[r2SCAN+rVV10] RbHf4N5 [R-3m, No. 166]: V/N = 13.2 Å³/atom
[r2SCAN+D4] SbTe3(110) slab [Cmcm, No. 63] (remark: perhaps lowered by a distortion): E_surf = 0.12 J/m^2
[HSE06, as a correction to r2SCAN] α-Sr3(PO4)2(0001) slab, against: SiC: HSE06-calculated ionization energy (IE) = 5.35 eV, electron affinity (EA) from the HSE06 hybrid functional = -2.05 eV
[r2SCAN+rVV10] Pb3MgSe4 [Cmmm, No. 65]: calculated density = 7.42 g/cm3, E_hull (compound itself excluded from the hull) = 51 meV per atom, cohesive energy = 3.56 eV/atom